Calculated properties

Task: estimate the r2SCAN result for C1 Fe4 Ga2 Mn2 (P4/mmm).
Answer: Ga 4p electron count per atom (filled states) 2.7, Ga 4p-band center vs. EF (occupied states) -3.83 eV, C 2p electron count per atom (filled states) 3.5 and C 2p-band center vs. EF (occupied states) -5.24 eV

Q: What does r2SCAN give for Cs2 Cu2 H6 Sr1 (R-3m)?
A: The conduction-band effective mass parallel to the ab plane is 1.1 mₑ and the electron effective mass along c is 5.4 mₑ.

Task: estimate the r2SCAN result for Zr3GeO8 (I-42m).
Answer: energy separation between the two highest valence bands 0.00 eV

Q: What does HSE06 give for Ge1 Ir2 Ni1 (Fmmm)?
A: The calculated Eg is 0.00 eV.